Calculated properties

rhombohedral Sb₂Te₃ (R3̄m, No. 166), Sr_Sb center; DFT-HSE06; r_min(Sr–Te), charge state q = -1 3.24 Å; Sr off-site displacement, q = -1 0.02 Å
atomic I adsorbed on Ru(0001) precovered with 1.3 dmbd per nm², 1.59 nm² cell, dmbd: 2,3-dimethylbutadiene; rev-vdW-DF2 (remark: this method missed its lab check on clean surfaces); binding energy to the surface (negative if bound) -3.59 eV
Co(EtCp)2 adsorbed on Co/Si-terminated CoSi2(110); rev-vdW-DF2 (remark: this method missed its lab check); binding energy to the surface (negative if bound) -1.75 eV; formation energy relative to Co(s), CH₄(g) and H₂(g) 12.78 eV
NiAl (Pm3̄m, No. 221), Be diffusing by the vacancy mechanism, substitutional on the Al site, paired with an Al vacancy, chemical potentials limited by the elemental phases or spontaneous vacancy formation, competing compounds neglected; optB86b-vdW on r²SCAN geometries (remark: the same calculation in r2SCAN missed its lab check; an upper bound; diffusion in real samples may be far faster); activation energy of diffusion with equilibrium vacancies, Ni-rich 2.66 eV; activation energy of diffusion with equilibrium vacancies, Al-rich 3.72 eV
ZnF2(110), ligand transfer F* + Sn(acac)2 → acac* + SnF(acac), which hands acac to a top Zn atom (originally bonded to 5 F), 1.65 nm² cell; r²SCAN+rVV10; zero-point energy correction to the pre-reaction adsorption energy -0.01 eV; ΔE_ZPE for the reaction, from isolated reactants to isolated products -0.01 eV
zinc-blende InP (F-43m), C on P's site next to P on In's site, in its lowest form at each charge; DFT-HSE06; lowest principal value of the defect elastic dipole, q = +1, Fermi energy at the valence-band maximum (expansion positive) -20.2 eV; second-largest principal value of the elastic dipole tensor P_ij at q = +1 with the Fermi level at the valence band edge (positive sign for expansion) -17.2 eV; elastic dipole tensor, max. principal value (q = +1, E_F at VBM, > 0 for expansion) -17.2 eV
the reaction Mo((CH3)3CN)(N(CH3)2)* → Mo(N(CH3)2)* + (CH3)3CN* on Mo/Si-terminated tetragonal MoSi2(110); rev-vdW-DF2 (remark: this method puts whole depositions too far uphill); reaction energy E_rxn, non-interacting separate adsorbates 0.39 eV
gaseous CH2FCHF, name: 1,2-difluoroethyl radical; G0W0@ωB97X-D3(BJ)//ωB97X-D3(BJ) (remark: not checked against measurements); E_B of occupied level 7 (numbered from the HOMO, degenerate levels grouped) 16.9 eV; E_B of occupied level 8 (numbered from the HOMO, degenerate levels grouped) 17.3 eV; E_B of occupied level 9 (numbered from the HOMO, degenerate levels grouped) 17.9 eV; E_B of occupied level 10 (numbered from the HOMO, degenerate levels grouped) 18.0 eV; E_B of occupied level 11 (numbered from the HOMO, degenerate levels grouped) 18.7 eV; E_B of occupied level 12 (numbered from the HOMO, degenerate levels grouped) 19.0 eV
OsSi (Pm-3m), free-standing 0.57 nm diameter [100] nanowire, 6 atoms per repeat, as Os3Si3; PBEsol on rescaled r²SCAN geometries (remark: not checked against measurements); excess energy with respect to bulk at 0 K 1.624 eV atom⁻¹; effective surface energy γ_eff at 0 K (excess energy per nominal area) 2.95 J/m2
β-Si₃N₄, P_Si-v_N pair, N site with Si coordination number 3 and average bond distance 1.74 Å, supercell moment 0 μB for charge 0, 1 μB for charge -1; DFT-HSE06 (remark: one charge is never the lowest (negative U); such energies were too low in their lab check); vertical emission energy for radiative capture of an electron by the defect in charge state 0 0.49 eV; E_opt (vertical), electron photoionization to the conduction band from charge -1 2.60 eV; classical (Franck-Condon) emission energy for radiative hole capture at charge -1 3.17 eV; vertical excitation energy from the VBM to the defect level, initial charge state 0 5.28 eV
Si₃N₄/Al₀.₂₅Ga₀.₇₅N (polar faces), N vacancy (charge +3; 3.7 Å into the amorphous Si3N4 from the interface at the N face (000-1) of Al0.25Ga0.75N; nearest its centre are Si at 2.7 Å, N at 2.7 Å and N at 2.8 Å) in a stack; PBEsol on HSE06 geometries (remark: atoms' shifts narrowly missed their lab check; one small model of the interface; includes a wider rearrangement of the stack; atoms move off their sites; a bond of the stack has broken); defect-induced chemical shift of the nitrogen 1s binding energy (initial state, one atom, lower-valued of 2 environments at 3.5 Å from the defect centre) 0.78 eV; defect-induced chemical shift of the nitrogen 1s binding energy (initial state, one atom, higher-valued of 2 environments at 3.5 Å from the defect centre) 1.29 eV; defect-induced initial-state N 1s core-level shift for one atom 3.6 Å from the defect center 0.94 eV; defect-induced initial-state N 1s core-level shift for one atom 3.7 Å from the defect center 0.71 eV
gaseous InI, name: indium monoiodide; binary-encounter-Bethe (BEB) theory on G0W0 levels//ωB97X-D3(BJ) (remark: this method missed its lab check); total electron-impact ionization cross section at the peak 10.7 Å²
an O vacancy with added 2 F near the interface of amorphous Al2O3 on bixbyite In2O3(001), 0.0 Å into the bixbyite In2O3 from interface 1; DFT-r2SCAN (remark: one site in one model; not checked against measurements); binding energy (positive if bound) relative to 2 separate atoms of interstitial F 7.2 Å into the bixbyite In2O3 (Fermi level at the VBM of bixbyite In2O3) 5.82 eV
anatase TiO₂ (I4₁/amd, No. 141), Mn_Ti center, charge -1, spin 2, about D2d symmetry, nucleus: Ti with 6 O at 1.92 to 2.02 Å, 3.02 Å from the atom with the most spin, mean of 4 alike; r²SCAN on HSE06 geometries (remark: hardly checked against measurements for such a metal; in a test radical the isotropic part was over 25% off the all-electron value); ⁴⁷Ti isotropic hyperfine coupling constant -0.92 MHz; axial component of the ⁴⁷Ti hyperfine tensor, (A∥ − a_iso)/2 -0.21 MHz
amorphous ternary oxide containing indium and gallium in a mole ratio of 2 to 1, O atom (bonded to 4 In; 2.41 Å from the defect) at interstitial H (charge +1; as a hydroxyl; nearest metals In at 2.4 Å, In at 2.4 Å, In at 2.7 Å, Ga at 2.7 Å and Ga at 2.9 Å); DFT-r2SCAN (remark: not checked against measurements; a learned potential made the glass; without the cell's charged background, about 0.2 eV higher per unit of positive charge; with the core hole its sign may differ); O 1s XPS binding energy shift (initial-state approximation) referenced to the mean of all O sites in the defect-free film -0.13 eV; O 1s BE shift (initial state only, same atom, defective minus pristine) 0.01 eV
NbAl₃ (I4/mmm, No. 139), D022 structure, [001] tensile loading, all other stress components relaxed to zero; DFT-r2SCAN (remark: past the first instability in r2SCAN); d_min(Nb–Al) at peak stress (neighbor pairs of the unstrained lattice) 2.67 Å; maximum Nb–Al bond length at peak stress (bonds as defined in the unstrained crystal) 3.28 Å; minimum Al–Al distance at maximum stress among atoms that are neighbors in the unstrained crystal 2.67 Å; longest Al–Al bond length at peak stress (bonds as defined in the unstrained crystal) 3.28 Å
amorphous ternary oxide containing gallium and zinc in a mole ratio of 2 to 1, Ga atom (bonded to 4 O; 3.30 Å from the defect) at an O vacancy (charge +2; the missing O was bonded to 3 Ga; nearest metals Ga at 2.7 Å, Ga at 2.7 Å, Ga at 3.3 Å, Zn at 3.3 Å and Ga at 3.3 Å); LAK on r²SCAN geometries (remark: such values missed their lab check; a learned potential made the glass); nuclear quadrupole coupling constant C_Q of ⁷¹Ga -19.7 MHz
amorphous InGaZnO_x (In/Ga/Zn molar ratio 2/3/1), O atom (neighbours Ga at 1.96 Å (which has 5 O), In at 2.05 Å (5 O), In at 2.09 Å (6 O)), sample 2, generated by quenching, no defect introduced, smeared by 1 eV, energy axis anchored to the peak position measured for ZnO; r²SCAN with a full core hole (remark: such values missed their lab check; a learned potential made the glass); photon energy at which the O K-edge absorption cross section first reaches 0.25 Mb 531.38 eV; E_centroid (O K-edge XAS, 528–548 eV) 538.61 eV; E_peak (O K-edge XAS, peak 1 of 4) 532.6 eV; energy of the 2nd of 4 peaks in the O K-edge XANES 537.2 eV; E_peak (O K-edge absorption, peak 3 of 4) 539.8 eV; X-ray absorption peak energy E_p (O K edge, 4th of 4 peaks) 546.1 eV
4H-SiC, vanadium substituting for Si paired with a native C interstitial, 4H polytype, charge 0, spin 1/2, on the quasi-cubic site of Si, about Cs symmetry, nucleus: Si with 4 C at 1.85 to 1.89 Å, 3.33 Å from the atom with the most spin, mean of 2 alike; DD-PBE0 on HSE06 geometries; integrated spin magnetization in the atom's Voronoi volume 0.035 electrons
amorphous ternary oxide containing gallium and zinc in a mole ratio of 1 to 2, Zn atom (bonded to 5 O at 1.94 to 2.19 Å), non-defective cell, melt-quench realization 3; r²SCAN with semicore states (remark: such values missed their lab check; a learned potential made the glass); ⁶⁷Zn C_Q 26.2 MHz
hydroxylated monoclinic ZrO₂(1̄11) surface (4.5 bridging OH/nm²), C atom (bonded to 2 H and 2 C) of intact adsorbed (3-aminopropyl)triethoxysilane, areal coverage of 0.75 per square nanometer; r²SCAN+rVV10 (remark: a bond of the surface opens); C-H bond length (min) 1.09 Å; C-H bond length (max) 1.10 Å; d_min(C–C) 1.52 Å; longest C-C bond distance 1.53 Å; Δz above the uppermost heavy atom of the adsorbate-free surface 3.3 Å
amorphous In-Zn oxide (In:Zn = 1:1), O atom (bonded to 3 In and 1 Zn; 2.76 Å from the defect) at an O vacancy (charge +2; the missing O was bonded to 2 In and 2 Zn; nearest metals In at 2.4 Å, In at 2.7 Å, Zn at 2.7 Å, Zn at 2.7 Å and Zn at 2.7 Å); DFT-r2SCAN (remark: such values missed their lab check; a learned potential made the glass); nuclear quadrupole coupling constant C_Q of ¹⁷O -3.73 MHz; asymmetry parameter η of the electric field gradient tensor 0.53
amorphous InGaZnO_x (In/Ga/Zn molar ratio 3/2/1), Zn atom (bonded to 5 O; 3.85 Å from the defect) at an O vacancy holding two H (charge +2; as one H on metal and a hydroxyl; the missing O was bonded to 2 In and 1 Ga; nearest metals In at 2.0 Å, In at 2.1 Å, Ga at 2.8 Å, Ga at 3.0 Å and Ga at 3.4 Å); HSE06 on r²SCAN geometries (remark: such values missed their lab check; a learned potential made the glass); ⁶⁷Zn C_Q 21.7 MHz
Ge at the bcc Mo Σ13 (510)[001] symmetric tilt boundary, Γ = 1/0.76 atoms/nm²; DFT-r2SCAN (remark: not checked against measurements); FS segregation energy with the solute in its most stable site on either fracture surface, substitutional site in bulk Mo as zero (negative = bound) -2.38 eV